Calculations on GaTlF6 [R-3] with PET-MAD-S 1.6 (machine-learned potential) yield a C44 of 42.43 GPa, a Poisson's ratio ν_H in the Hill approximation of 0.199, a longitudinal wave velocity of the polycrystalline aggregate of 3.326 km/s, a polycrystalline shear wave velocity of 2.039 km/s and an elastic Debye temperature θ_D of 283.1 K.
With vdW-DF-C09, we obtain for SrPb3Po4 [Pm-3m] a C44 of 11.00 GPa, a Poisson's ratio ν_H in the Hill approximation of 0.263, a longitudinal wave velocity of the polycrystalline aggregate of 2.836 km/s, a polycrystalline shear wave velocity of 1.609 km/s and an elastic Debye temperature θ_D of 160.1 K.
With PET-OMAD-S (machine-learned potential), we obtain for In4B2P3As3 [P3m1] a C44 of 16.81 GPa, a Poisson's ratio ν_H in the Hill approximation of 0.358, a Vickers hardness (empirical model) of 3.275 GPa, a longitudinal wave velocity of the polycrystalline aggregate of 4.397 km/s, a polycrystalline shear wave velocity of 2.069 km/s and an elastic Debye temperature θ_D of 248.1 K.
With MACE-MPA-0+D3(BJ) (machine-learned potential), we obtain for Hf3SnS7Se [P3m1] a C44 of 8.01 GPa and a Poisson's ratio ν_H in the Hill approximation of 0.216.
Calculations on MnNi7 [I4/mmm] with PET-OMat-S (machine-learned potential) yield a C44 of 126.8 GPa, a Poisson's ratio ν_H in the Hill approximation of 0.290, a longitudinal wave velocity of the polycrystalline aggregate of 5.866 km/s, a polycrystalline shear wave velocity of 3.188 km/s and an elastic Debye temperature θ_D of 475.7 K.
With PBEsol, we obtain for MnGe4Se5 [I4] (remark: not the ground state) a C44 of 19.59 GPa, a maximum spin magnetic moment on a single atom of 4.279 Bohr magnetons, a Poisson's ratio ν_H in the Hill approximation of 0.234, a longitudinal wave velocity of the polycrystalline aggregate of 4.239 km/s, a polycrystalline shear wave velocity of 2.498 km/s and an elastic Debye temperature θ_D of 298.5 K.
Calculations on MgPbSe2 [P4/mmm] with BEEF-vdW yield a C44 of 21.85 GPa, a Poisson's ratio ν_H in the Hill approximation of 0.245, a longitudinal wave velocity of the polycrystalline aggregate of 3.817 km/s, a polycrystalline shear wave velocity of 2.219 km/s and an elastic Debye temperature θ_D of 245.1 K.
Calculations on In3Ga3Sb2As4 [P3m1] with PBEsol yield a C44 of 22.17 GPa, a Poisson's ratio ν_H in the Hill approximation of 0.292, a Vickers hardness (empirical model) of 3.852 GPa, a longitudinal wave velocity of the polycrystalline aggregate of 3.967 km/s, a polycrystalline shear wave velocity of 2.149 km/s and an elastic Debye temperature θ_D of 236.6 K.
With PET-MAD-S 1.6 (machine-learned potential), we obtain for Cd2PbSiAs4 [I-42m] a C44 of 35.23 GPa, a Poisson's ratio ν_H in the Hill approximation of 0.308, a longitudinal wave velocity of the polycrystalline aggregate of 3.901 km/s, a polycrystalline shear wave velocity of 2.053 km/s and an elastic Debye temperature θ_D of 228.2 K.
Calculations on Sc6RuS2 [P-62m] with MACE-MPA-0 (machine-learned potential) yield a C44 of 61.07 GPa, a Poisson's ratio ν_H in the Hill approximation of 0.346, a longitudinal wave velocity of the polycrystalline aggregate of 5.267 km/s, a polycrystalline shear wave velocity of 2.556 km/s and an elastic Debye temperature θ_D of 321.7 K.
With SevenNet-l3i5 (machine-learned potential), we obtain for La3Si2C2 [I4/mmm] a C44 of 32.68 GPa, a Poisson's ratio ν_H in the Hill approximation of 0.290, a longitudinal wave velocity of the polycrystalline aggregate of 4.549 km/s, a polycrystalline shear wave velocity of 2.474 km/s and an elastic Debye temperature θ_D of 296.8 K.
With r2SCAN, we obtain for BaYMn4P4 [P4/mmm] (remark: doubtful) a C44 of 68.14 GPa, an orbital moment m_orb of the most strongly magnetic element of 0.022 Bohr magnetons, a Poisson's ratio ν_H in the Hill approximation of 0.230, a longitudinal wave velocity of the polycrystalline aggregate of 5.810 km/s, a polycrystalline shear wave velocity of 3.441 km/s and an elastic Debye temperature θ_D of 444.2 K.
Calculations on Ni3Zn [I4/mmm] with CHGNet 0.3.0 (machine-learned potential) yield a C44 of 63.49 GPa, a Poisson's ratio ν_H in the Hill approximation of 0.386, a longitudinal wave velocity of the polycrystalline aggregate of 4.735 km/s, a polycrystalline shear wave velocity of 2.037 km/s and an elastic Debye temperature θ_D of 305.2 K.
With BEEF-vdW, we obtain for YGaO3 [Pm-3m] a C44 of 95.33 GPa, a Poisson's ratio ν_H in the Hill approximation of 0.267, a longitudinal wave velocity of the polycrystalline aggregate of 7.227 km/s, a polycrystalline shear wave velocity of 4.077 km/s and an elastic Debye temperature θ_D of 600.8 K.
With PBEsol, we obtain for HfMnCoSn [F-43m] (fixed TiMnCoSn cell) a C44 of 138.0 GPa, a maximum spin magnetic moment on a single atom of 0.000 Bohr magnetons, a Poisson's ratio ν_H in the Hill approximation of 0.287, a longitudinal wave velocity of the polycrystalline aggregate of 5.936 km/s, a polycrystalline shear wave velocity of 3.246 km/s and an elastic Debye temperature θ_D of 453.3 K.
With SevenNet-l3i5 (machine-learned potential), we obtain for ScPdSb2 [P4/nmm] a C44 of 11.91 GPa, a frequency of the highest optical mode at Γ in the computed cell of 162.4 cm-1, a Poisson's ratio ν_H in the Hill approximation of 0.401, a longitudinal wave velocity of the polycrystalline aggregate of 3.420 km/s, a polycrystalline shear wave velocity of 1.388 km/s and an elastic Debye temperature θ_D of 166.7 K.
Calculations on Y4LuP5 [I4/m] with PET-OMat-S (machine-learned potential) yield a C44 of 44.58 GPa, a Poisson's ratio ν_H in the Hill approximation of 0.221, a longitudinal wave velocity of the polycrystalline aggregate of 5.635 km/s, a polycrystalline shear wave velocity of 3.371 km/s and an elastic Debye temperature θ_D of 393.4 K.
Calculations on RuCuP [F-43m] (fixed RuPtP cell) with PBEsol yield a C44 of 56.31 GPa, a Poisson's ratio ν_H in the Hill approximation of 0.338, a longitudinal wave velocity of the polycrystalline aggregate of 5.368 km/s, a polycrystalline shear wave velocity of 2.655 km/s and an elastic Debye temperature θ_D of 365.6 K.
With MACE-MPA-0 (machine-learned potential), we obtain for Sc2Fe17 [R-3m] a C44 of 66.96 GPa, a Poisson's ratio ν_H in the Hill approximation of 0.224, a longitudinal wave velocity of the polycrystalline aggregate of 5.270 km/s, a polycrystalline shear wave velocity of 3.145 km/s and an elastic Debye temperature θ_D of 441.1 K.
Calculations on InAl3PAs3 [P3m1] with PET-MAD-S 1.6 (machine-learned potential) yield a C44 of 29.66 GPa, a Poisson's ratio ν_H in the Hill approximation of 0.272, a Vickers hardness (empirical model) of 5.492 GPa, a longitudinal wave velocity of the polycrystalline aggregate of 5.413 km/s, a polycrystalline shear wave velocity of 3.027 km/s and an elastic Debye temperature θ_D of 349.7 K.
With MACE-MPA-0 (machine-learned potential), we obtain for Ce2Rh3Al [R-3m] a C44 of 23.12 GPa and a Poisson's ratio ν_H in the Hill approximation of 0.354.
With PET-OMat-S (machine-learned potential), we obtain for Cd2Fe3Ge [R-3m] a C44 of 41.47 GPa, a Poisson's ratio ν_H in the Hill approximation of 0.308, a longitudinal wave velocity of the polycrystalline aggregate of 4.247 km/s, a polycrystalline shear wave velocity of 2.238 km/s and an elastic Debye temperature θ_D of 300.5 K.
With MACE-MPA-0 (machine-learned potential), we obtain for Ag8Si [I4/mmm] a C44 of 36.72 GPa, a Poisson's ratio ν_H in the Hill approximation of 0.379, a longitudinal wave velocity of the polycrystalline aggregate of 3.441 km/s, a polycrystalline shear wave velocity of 1.518 km/s and an elastic Debye temperature θ_D of 196.2 K.
With PET-OMat-S (machine-learned potential), we obtain for Ti3MoSi4C8 [R3m] a C44 of 37.76 GPa, a Poisson's ratio ν_H in the Hill approximation of 0.321, a longitudinal wave velocity of the polycrystalline aggregate of 8.405 km/s, a polycrystalline shear wave velocity of 4.314 km/s and an elastic Debye temperature θ_D of 631.2 K.
With PET-OMat-S (machine-learned potential), we obtain for NbRu5Ge4 [P4/mmm] a C44 of 46.56 GPa, a Poisson's ratio ν_H in the Hill approximation of 0.351, a longitudinal wave velocity of the polycrystalline aggregate of 5.416 km/s, a polycrystalline shear wave velocity of 2.595 km/s and an elastic Debye temperature θ_D of 357.2 K.
Calculations on Cs2SnCl2At2 [I4/mmm] with PET-MAD-S 1.6 (machine-learned potential) yield a C44 of 5.60 GPa and a Poisson's ratio ν_H in the Hill approximation of 0.253.
With MACE-MPA-0+D3(BJ) (machine-learned potential), we obtain for BaBi2O4 [R-3m] a C44 of 9.50 GPa and a Poisson's ratio ν_H in the Hill approximation of 0.393.
With MACE-MPA-0 (machine-learned potential), we obtain for Mg3NbAu4 [P4/mmm] a C44 of 63.94 GPa, a Poisson's ratio ν_H in the Hill approximation of 0.347, a longitudinal wave velocity of the polycrystalline aggregate of 3.471 km/s, a polycrystalline shear wave velocity of 1.678 km/s and an elastic Debye temperature θ_D of 215.0 K.
Calculations on Cs5AuO2Te [P4/mmm] with SevenNet-l3i5 (machine-learned potential) yield a C44 of 3.34 GPa, a Poisson's ratio ν_H in the Hill approximation of 0.342, a longitudinal wave velocity of the polycrystalline aggregate of 2.259 km/s, a polycrystalline shear wave velocity of 1.107 km/s and an elastic Debye temperature θ_D of 107.8 K.
Calculations on PbTe [P63/mmc] with PBEsol yield a C44 of 38.73 GPa, a Poisson's ratio ν_H in the Hill approximation of 0.293, a longitudinal wave velocity of the polycrystalline aggregate of 2.931 km/s, a polycrystalline shear wave velocity of 1.587 km/s and an elastic Debye temperature θ_D of 162.8 K. Experimentally, PbTe (Fm-3m) has a Poisson's ratio of 0.26. Experimentally, PbTe (NaCl type, Fm-3m) has a longitudinal speed of sound of 2900 m/s and a transverse speed of sound of 1600 m/s. Experimentally, PbTe (rocksalt, Fm-3m) has a Debye temperature of 135.2 K (powder X-ray diffraction).
With MACE-MPA-0+D3(BJ) (machine-learned potential), we obtain for RbTlHg2Sb2 [P-3m1] a C44 of 15.38 GPa, a Poisson's ratio ν_H in the Hill approximation of 0.320, a longitudinal wave velocity of the polycrystalline aggregate of 2.289 km/s, a polycrystalline shear wave velocity of 1.178 km/s and an elastic Debye temperature θ_D of 122.9 K.
With MACE-MPA-0 (machine-learned potential), we obtain for CaZrPI [R3m] a C44 of 23.02 GPa, a Poisson's ratio ν_H in the Hill approximation of 0.256, a longitudinal wave velocity of the polycrystalline aggregate of 3.998 km/s, a polycrystalline shear wave velocity of 2.290 km/s and an elastic Debye temperature θ_D of 258.4 K.